{"compound": "C46H44N6Se2", "space_group": "P-1", "method": "HSE06+D3(BJ)", "theoretical smallest direct gap [eV]": 1.261}